First-principles data

Q: What does GGA-PBEsol give for KPb2PCl2 in P-6m2 (at 2 GPa)?
A: The change in cell volume is -5.022 %.

Task: estimate the SevenNet-l3i5 (machine-learned potential) result for SnSiO4 in C2.
Answer: atomic volume 19 Å³/atom

Task: estimate the r²SCAN result for VSnS3Se in P3m1, trigonal.
Answer: magnetic moment per atom 0.2 μ_B/atom

Task: estimate the rSCAN result for SrNbO3 in Pm-3m, cubic (at a pressure of 20 GPa).
Answer: DOS within ~0.2 eV of E_F 0.212 states/eV per atom